First-principles data

compound, system, method, strain energy per atom [meV/atom], avg. in-plane stress (+ = tension) [GPa]
c-TiS₂, -0.75% biaxial strain in the (110) plane, DFT (LDA), 0.883, -0.957